Calculated properties

With DFT-PBEsol, we obtain for the (100) surface of RhAu3Cu4 (C2/m) (6.0 Å film) a work function of 5.1 eV. With DFT-PBEsol, we obtain for NiCu3(001) (Pmmn, no. 59) (t_film = 17.2 Å) a work function of 4.9 eV. With r²SCAN+SOC, we obtain for SrScSn(100) (P4/nmm, no. 129) (t_film = 7.2 Å) a work function of 3.2 eV. With DFT (LDA), we obtain for PtNiZn3(110) (C2/c, no. 15) (t_film = 8.2 Å) a work function of 4.8 eV. Calculations on MnPt2Al4(0001) (R-3m, no. 166) (t_film = 13.5 Å) with DFT (LDA) yield a work function of 4.6 eV. With DFT-HSE06, we obtain for a neutral Sb vacancy (site 3 of 3) in a sheet of BiSbSeTe2 (30-atom cell) (remark: doubtful: the cell, or its vacuum, may be too small for this result) a work function of 5.6 eV. With DFT-r2SCAN, we obtain for MgAgBi(001) (P4/nmm, no. 129) (t_film = 13.7 Å) (remark: doubtful) a work function of 3.7 eV. Calculations on Rh5Cu(110) (P4/mmm, no. 123) (t_film = 5.7 Å) with DFT-PBEsol yield a work function of 5.1 eV. Calculations on iridium(311) (t_film = 10.4 Å) with DFT-r2SCAN yield a work function of 5.3 eV. In experiments on Ir (fcc (A1), Fm-3m), the work function is 5.4 eV. Calculations on TaPt2(001) (Pnma, no. 62) (t_film = 17.0 Å) with DFT-HSE06 yield a work function of 4.1 eV. With HSE12s+SOC, we obtain for CoNiInSb(100) (P2_1, no. 4) (t_film = 14.6 Å) a work function of 4.5 eV. Calculations on the (110) surface of La2O (P4/mmm) (10.2 Å film) with BEEF-vdW yield a work function of 2.8 eV. Calculations on LaAg2Sn2(100) (I4/mmm, no. 139) (t_film = 9.0 Å) with TM yield a work function of 3.8 eV. With DFT-HSE06, we obtain for Mn2Fe5Al(100) (I4/mmm, no. 139) (t_film = 7.7 Å) (remark: doubtful) a work function of 4.5 eV. Calculations on the (11-20) surface of SrLaTeSe (R3m) (8.8 Å film) with DFT-PBEsol yield a work function of 2.7 eV. With DFT-HSE06, we obtain for CaMgAl(10-10) (P-62m, no. 189) (t_film = 13.5 Å) a work function of 3.1 eV. With DFT-r2SCAN, we obtain for a Cr-on-Cu substitution in a sheet of copper germanate (substituted fraction x = 1/6) (remark: doubtful) a work function of 5.4 eV. With DFT-HSE06, we obtain for the (11-20) surface of LaAuSn (P63mc) (9.5 Å film) a work function of 3.4 eV. Calculations on ZrTiCoPd(110) (P4mm, no. 99) (t_film = 8.3 Å) with MS-PBEl yield a work function of 3.7 eV. With DFT-PBEsol, we obtain for Ti5Ru4Pd(101) (P4/mmm, no. 123) (t_film = 9.0 Å) a work function of 3.9 eV. With DFT-r2SCAN, we obtain for the (001) surface of Ca2MnN3 (P-1) (17.3 Å film) (remark: doubtful) a work function of 3.1 eV. Calculations on a (010) surface slab of Hf2NiGeSi (with a thickness of about 8 Å, orientation given in the ordered crystal's own axes) with DFT-r2SCAN yield a work function of 4.4 eV. With DFT-r2SCAN, we obtain for a (10-10) surface slab of V6Au (~10 Å thick ({541} of the parent cubic lattice), outermost V replaced by Nb) a work function of 4.1 eV. With DFT (LDA), we obtain for Ta2WC3(001) (I4/mmm, no. 139) (t_film = 13.2 Å) a work function of 4.2 eV.